First-principles data

a free-standing rutile (P42/mnm) TiO₂(110) slab with 6 cation layers (2×1 lateral cell (38 Å²), no adsorbates, 1 substitutional La at Ti sites and 1 H_i, dopants in the subsurface cation layer) was studied in one-shot HSE06 on r2SCAN+rVV10 orbitals and geometries (remark: not checked against measurements; the k-mesh can miss a band edge), where its IP (surface near the dopants) equals 8.73 eV and its ionization potential on the side away from the dopants equals 8.25 eV.

A Ga atom (bonded to 4 O; 3.59 Å from the defect) at an O vacancy (charge +2; the missing O was bonded to 1 In and 2 Ga; nearest metals In at 2.4 Å, Ga at 2.5 Å, Ga at 2.6 Å, Ga at 2.8 Å and Ga at 3.2 Å) in amorphous ternary oxide containing indium and gallium in a mole ratio of 1 to 2 was studied in HSE06 on r2SCAN geometries (remark: such values missed their lab check; a learned potential made the glass; includes a lasting rearrangement of the glass), where its ⁷¹Ga C_Q equals 19.3 MHz.

Within HISS, an yttrium substitutional on calcium in cubic CaF₂ (net spin moment: 1 μB for charge 0, 0 μB for charge -1, metastable defect configuration for charge -1) (remark: one charge is never the lowest (negative U); one charge would lose its carrier to a band; from an extrapolated curve; such values missed their lab check) is found to have a reorganisation energy λ for q = -1, starting at the q = 0 equilibrium geometry of 1.27 eV and a Huang-Rhys parameter for charge state -1, from the relaxed geometry of charge state 0 of 29.

An F atom (bonded to Sn, and to 2 Cu of the surface) of intact adsorbed SnF4 on bare Cu(111) (coverage 1.14 per nm²) was studied in r2SCAN ΔSCF on r2SCAN+rVV10 geometries (remark: not checked against measurements; partly dissociated, with a bond stretched by over 18%), where its ΔBE(F 1s) vs. F bonded to Sn in SnF₄(g) (adsorbate-free surface work function Φ added) equals -4.43 eV, its F 1s BE shift, initial-state part (adsorbate-free surface WF added, reference: F bonded to Sn in gas-phase SnF₄) equals -0.99 eV and its electronic relaxation part of the work-function-corrected fluorine 1s XPS shift vs. F attached to Sn in SnF₄ vapour (Φ of the adsorbate-free surface added) equals -3.44 eV.

Within DFT-LDA, rock-salt CaO with 4 Mg for Ca in 16 formula units (one quasi-random cell, stress-free, space group Cm, pseudocubic axes a ≤ b ≤ c) (remark: the same calculation in PBEsol on the r2SCAN+rVV10 structure missed its lab check) is found to have an a-axis high-frequency permittivity ε_∞ of 3.77, a b-axis optical permittivity of 3.77 and an ε_∞ along c of 3.78.

A free-standing 0.65 nm thick (0001) film of hexagonal Os [P6₃/mmc, #194] (thickness: 3 atomic layers, top-side adsorbate: ordered F at 7.7 atoms/nm², temperature: 300 K, transport direction: [11-20]) was studied in RPBE on rescaled r2SCAN geometries (remark: not checked against measurements), where its width-normalized ballistic conductance equals 8.58 G₀/nm, its ballistic Landauer conductance per cross-sectional area G/A equals 1.02 ×10¹⁵ S/m², its ballistic G/A as a fraction of the bulk value equals 0.870, its electrical conductivity normalized to the bulk value for the same constant relaxation time equals 0.759 and its ballistic conductance relative to the clean film along the same crystal direction equals 0.692.

P on Ta's site in amorphous Ta50C25N25 (mean over sites) was studied in PBEsol on r2SCAN geometries (remark: not checked against measurements; a learned potential made the glass; some hops differ from the host atom's; only 2 sites gave a value; sites were chosen for an easy hop of the host's atom), where its defect-pair binding energy with a neighbouring V_Ta (positive: attractive, negative: repulsive) equals -0.27 eV and its difference in vacancy-mediated diffusion activation energy from Ta self-diffusion, taken as barrier difference less vacancy binding energy equals 0.04 eV.

Within PBEsol on r2SCAN+rVV10 geometries, perovskite-phase SrZrO₃ with Al occupying 1 of the Zr sites and F occupying 1 of the O sites in 8 formula units (stress-free P1 cell, most stable ordering found, pseudocubic frame with a ≤ b ≤ c) (remark: not checked against measurements) is found to have an average fluorine Born charge along a of -1.33 e, an avg. F Born effective charge (BEC, bb component) of -1.29 e and an average dynamical effective charge of fluorine in the c direction of -2.14 e.

F on O's site next to F on O's site in Si2N2O [Cmc21] (charge -1, spin 1/2, about Cs symmetry, nucleus: Si with 1 O at 1.64 Å and 3 N at 1.72 to 1.73 Å, 3.03 Å from the atom with the most spin, mean of 2 alike) was studied in DD-PBE0 on HSE06 geometries (remark: this charge is never the stable one), where its integrated spin magnetization in the atom's Voronoi volume equals 0.009 electrons.

Al(CH3)2F adsorbed on Pt(111) was studied in detailed balance with unit sticking on optB88-vdW//rev-vdW-DF2 (remark: the same calculation in rev-vdW-DF2 missed its lab check on binding energies; a bond is so stretched that an adsorbate may be little more than its pieces), where its log10 k_des (s⁻¹) at 200 °C equals -5.2, its log10 k_des (s⁻¹) at 300 °C equals -1.1 and its log10 k_des (s⁻¹) at 400 °C equals 1.7.

Within HSE06 on r2SCAN+rVV10 geometries, zinc blende GaN with Zn on 25% of the cation sites and Mo on 8.33% of the cation sites (stress-free, one quasi-random Ga32Zn12Mo4N48 cell) (remark: this method missed its lab check) is found to have a calculated bandgap (counting any defect levels) of 1.34 eV.

A Ga atom (bonded to 5 O; 2.61 Å from the defect) at an O vacancy with one H 2.4 Å away (charge -1; as H on metal; the missing O was bonded to 1 In and 2 Ga; the metals nearest to the vacant site are Ga at 1.3 Å, In at 1.9 Å, Ga at 2.2 Å, Ga at 3.6 Å and In at 3.6 Å) in amorphous ternary oxide containing indium and gallium in a mole ratio of 1 to 1 was studied in r2SCAN meta-GGA (remark: such values missed their lab check; a learned potential made the glass; metals trap two of the electrons, and in HSE06 such forms are almost never as stable as charge +1), where its ⁷¹Ga C_Q equals -20.3 MHz and its η_Q equals 0.72.

gaseous TaCl4(acac) (name: (acetylacetonato)tetrachlorotantalum) was studied in G0W0@ωB97X-D3(BJ)//ωB97X-D3(BJ) (remark: not checked against measurements), where its IE of occupied level 13, numbered from the top with degenerate levels merged equals 13.8 eV, its IE of occupied level 14, numbered from the top with degenerate levels merged equals 14.0 eV, its IE of occupied level 15, numbered from the top with degenerate levels merged equals 14.5 eV, its IE of occupied level 16, numbered from the top with degenerate levels merged equals 15.2 eV, its IE of occupied level 17, numbered from the top with degenerate levels merged equals 15.3 eV and its IE of occupied level 18, numbered from the top with degenerate levels merged equals 15.7 eV.

Within RPBE//rev-vdW-DF2, SiH₂Cl₂* → SiH₂Cl* + Cl* on TaSi₂(10-12), Si-terminated, 3.9 N(CH₃)₂ nm⁻² precoverage (in-plane cell area 1.53 nm²) (remark: an adsorbed state may be short-lived; it may split as it lands; the layer rearranges into a higher form than its reference, and a lower one may exist; further bonds break past the saddle; the reactant is unbound in this method, so this means little) is found to have a forward barrier E_a,fwd, referenced to the adsorbed reactant of 1.70 eV.

Within HSE06 hybrid DFT, O vacancy near the amorphous HfO₂/amorphous SiO₂ interface (distance from interface 1 into the amorphous HfO₂: 2.7 Å) (remark: one site in one model; this method missed its lab check) is found to have an E(+1/0) − E_V, with E_V of amorphous HfO₂ of 4.37 eV.

The complex formed by a magnesium substitutional on aluminum and a nitrogen substitutional on oxygen in sapphire (Al₂O₃) (charge -1, spin 1/2, about C1 symmetry, nucleus: O with 3 Al at 1.82 to 1.92 Å and 1 Mg at 1.97 Å, 2.88 Å from the atom with the most spin) was studied in HSE06 hybrid DFT, where its ¹⁷O Fermi contact term equals -8.59 MHz, its anisotropic ¹⁷O hyperfine coupling constant b (A∥ = a + 2b) equals -3.47 MHz, its nuclear quadrupole coupling constant of ¹⁷O equals 2.40 MHz, its quadrupolar asymmetry parameter η_Q equals 0.58, its integrated spin magnetization in the atom's Voronoi volume equals 0.020 electrons and its integrated s spin density inside the atomic PAW sphere equals 0.001 electrons.

Within r2SCAN meta-GGA, a Ga atom (with a share of the trapped electrons; neighbours O at 1.85, 1.98 and 1.98 Å; nearest metal Ga at 2.53 Å; 1.54 Å from the defect) at an O vacancy with one H 2.0 Å away (charge -1; as H on metal; the missing O was bonded to 3 Ga; the metals nearest to the vacant site are Ga at 1.2 Å, Ga at 1.5 Å, Ga at 2.9 Å, Ga at 3.3 Å and Ga at 3.5 Å) in amorphous Ga-Zn oxide (Ga:Zn = 5:1) (remark: such values missed their lab check; a learned potential made the glass; metals trap two of the electrons; includes a lasting rearrangement of the glass) is found to have a ⁷¹Ga C_Q of 27.4 MHz and a η_Q of 0.64.

an N vacancy with added H and F near the interface of Si3N4 on Si(001) (depth in Si = 0.1 Å, relative to interface 1) was studied in HSE06 hybrid DFT (remark: one site in one model; one charge is only metastable; this method missed its lab check), where its ε(0/-1) − E_VBM, Si equals 1.27 eV.

tetragonal (P42/nmc) HfO2 with Y on 3.12% of the cation sites and P on 3.12% of the cation sites (stress-free, one quasi-random Hf30YPO64 cell) was studied in r2SCAN+rVV10, where its average effective coordination number of O equals 3.2 and its d_mean(O), bond length equals 2.096 Å.

Au on Sc's site in cubic Sc2O3 [Ia-3] (on the 24d site with 6 O neighbours at a mean 2.12 Å) was studied in HSE06 hybrid DFT, where its r_min(Au–O), charge state q = -1 equals 2.09 Å, its Au off-site displacement, q = -1 equals 0.18 Å, its r_min(Au–O), charge state q = -2 equals 2.02 Å and its Au off-site displacement, q = -2 equals 1.06 Å.

Within r2SCAN+rVV10, one Sb adatom at the triangular-microfaceted B step of the Zn(0001) surface (remark: this method missed its lab check on barriers) is found to have a terrace migration energy for hopping, upper terrace of 0.077 eV.

Within HSE06 ΔSCF on r2SCAN geometries, a Ga atom (neighbours O at 1.82, 1.85, 1.96 and 1.97 Å; nearest metal Ga at 3.14 Å; 3.32 Å from the defect) at an O vacancy (charge +2; the missing O was bonded to 3 Ga; nearest metals Ga at 1.6 Å, Ga at 2.5 Å, Ga at 2.7 Å, Ga at 3.2 Å and Ga at 3.3 Å) in Ga₂O₃ with an amorphous structure (remark: not checked against measurements; a learned potential made the glass; without the cell's charged background, about 0.2 eV higher per unit of positive charge) is found to have a Ga 2p binding energy relative to the average for gallium in the defect-free film of 0.66 eV.

Within r2SCAN+rVV10, the reaction La-O + NH3 → La-NH2 + H-O of one molecule with one La-O bond in amorphous La2Hf2O7 (at one 2.43 Å bond picked for a low transition state, with the attacked La bonded to 5 O, and the leaving O to 1 Hf and 2 La at angles of 118° and 129° to the bond, with the molecule beside it, before it reacts) (remark: a learned potential made the glass; other bonds change too) is found to have an attacked-La Bader charge of 2.13 e, a q_Bader(leaving O) of -1.34 e, a Bader charge of the nitrogen from the molecule of -1.38 e and a Bader charge on the transferred H atom of 0.49 e.

The etch step HBr(g) → Br (on 1 Zr) + H (on 1 O) (HBr splitting its H-Br bond, starting over Zr and O) on hydroxylated monoclinic ZrO₂(-111) with 2.3 terminal OH, 2.3 bridging OH and 2.3 H₂O per nm² (simulation cell of 1.33 nm²) was studied in transition-state theory on HSE06-D3(BJ)//r2SCAN+rVV10 (remark: not checked against measurements), where its log10 of the rate constant in s⁻¹ for reaction from the adsorbed state at 25 °C equals 11.5, its log10 of the rate constant in s⁻¹ for reaction from the adsorbed state at 250 °C equals 12.1 and its log10 of the rate constant in s⁻¹ for reaction from the adsorbed state at 600 °C equals 12.3.

An O atom (bonded to 2 In and 2 Zn; 3.30 Å from the defect) at an O vacancy (charge 0; the missing O was bonded to 1 In and 2 Zn; nearest metals Zn at 1.7 Å, Zn at 1.8 Å, In at 1.8 Å, In at 3.2 Å and Ga at 3.5 Å) in In-Ga-Zn oxide (amorphous, 3:1:2 metal atomic ratio) was studied in LAK on r2SCAN geometries (remark: such values missed their lab check; a learned potential made the glass), where its nuclear quadrupole coupling constant C_Q of ¹⁷O equals 2.55 MHz.

Within HSE06 ΔSCF on r2SCAN+rVV10 geometries, a C atom (bonded to 2 H, C and S) of intact adsorbed EtSH on 4H-SiC slab with a bare (11-20) face (adsorbed at a surface density of 0.93 × 10¹⁴ per cm²) (remark: not checked against measurements; at best metastable, as a reacted form is lower; less sure, as electrons probably drifted into a level that the hole pulls down) is found to have a C 1s binding energy shift referenced to C bonded to 2 H, C and S in gaseous ethanethiol of -0.25 eV.

Al on Si's site in ZrSiO4 [I41/amd] (charge 0, spin 1/2, about Cs symmetry, nucleus: Si with 4 O at 1.62 to 1.64 Å, 3.98 Å from the atom with the most spin) was studied in PBEsol on HSE06 geometries (remark: a lower, rearranged state exists; the isotropic part lacks core polarization), where its ²⁹Si Fermi contact term equals 0.66 MHz and its axial component b of the ²⁹Si hyperfine tensor (A∥ = a + 2b) equals -0.13 MHz.

Within RPBE//r2SCAN+rVV10, the reaction H2(g) → H* + H* (dissociative adsorption; H goes to the N rest atom and H to the In adatom) at an adatom and the nearest rest atom (bare In and bare N) on clean InN(000-1)-2×2 with In adatoms (1.30 nm² cell) (remark: not checked against measurements) is found to have an energy of adsorption before reaction, with negative values for bound states of 0.01 eV and an energy change on going from the separated reactants to the product of -2.33 eV.

Within rev-vdW-DF2, cyclo-CH(O)CHCHCHCH adsorbed on Rh(100) is found to have a shortest O-Rh distance (adsorbate O, surface Rh) of 2.09 Å, a shortest C-Rh distance (adsorbate C, surface Rh) of 2.12 Å, an O–C bond distance in the adsorbate of 1.44 Å and a largest C-C bond length inside the adsorbate of 1.53 Å.

A surface Ti atom (bonded to 5 O, and to O of the adsorbate; 1.0 Å below the adsorbate-free surface's top heavy atom) beside the adsorbed product of the step H2O → OH* + H* (H2O dissociates at a bond to H) on clean rutile TiO₂(110) (adsorbed at a surface density of 0.87 × 10¹⁴ per cm²) was studied in r2SCAN on r2SCAN+rVV10 geometries (remark: the product may have lower forms; less sure, as electrons probably drifted into a level that the hole pulls down), where its atoms-in-molecules (AIM) charge on Ti with the core vacancy present and its charge counted equals 2.12 e.

Within DD-RSH-CAM, a bismuth substitutional on zinc in zinc-blende ZnSe is found to have a r_min(Bi–Se), charge state q = -1 of 2.76 Å and a Bi off-site displacement, q = -1 of 1.04 Å.

Within TASK on r2SCAN+rVV10 geometries, tetragonal (P4mm) PbTiO₃(001) sandwiched between SrO-terminated SrRuO₃(001) electrodes under short-circuit conditions (17 cation planes thick, ending in TiO2, cubic perovskite SrRuO3 strained to fit the film, abrupt single-domain model, with Nb in place of all the outermost cations at its top interface, polarized away from the top interface, reached by spontaneous reversal from the opposite polarity) (remark: the same calculation in HSE06 missed its lab check; sensitive to the k-mesh; carriers spilled into the film in r2SCAN+rVV10, so barriers and fields reflect a pinned band edge, not the interface; electrons in the film probably pin an interface's barrier) is found to have an electron Schottky barrier height with polarization pointing away from the interface of 0.35 eV, an n-type SBH (polarization into the interface) of -0.31 eV, a Schottky barrier for holes Φ_Bp (P away from the contact) of 2.16 eV and a φ_Bp at the interface where P points from the film into the electrode of 2.82 eV.